Calculated properties

| Formula | Space group | Case | Theory | Remark | ³³S A-tensor eigenvalue with the smallest absolute value [MHz] | ³³S principal hyperfine coupling constant of intermediate magnitude [MHz] | ³³S principal hyperfine coupling constant of largest magnitude [MHz] |
|---|---|---|---|---|---|---|---|
| β-Ga2O3 | C2/m | Mg on Ga's site next to S on O's site, charge 0, spin 1/2, on the O site with 3 Ga at a mean 1.91 Å and the Ga site with 6 O at a mean 2.00 Å, about C1 symmetry, nucleus: S with 2 Ga at 2.21 to 2.33 Å, 1 O at 2.49 Å and 1 Mg at 2.55 Å, part of the defect and with the most spin | HSE06 | this charge is never the stable one; the isotropic part lacks core polarization | -3.22 | -4.36 | 184 |
| 4H-SiC | P63mc | S on C's site next to a vacancy of Si, 4H polytype, charge -1, spin 1/2, on the hexagonal site of C and the quasi-cubic site of Si, about C1 symmetry, nucleus: S with 3 Si at 2.16 to 2.18 Å, part of the defect, 3.02 Å from the atom with the most spin | HSE06 | the isotropic part lacks core polarization | 6.14 | 6.43 | 11.4 |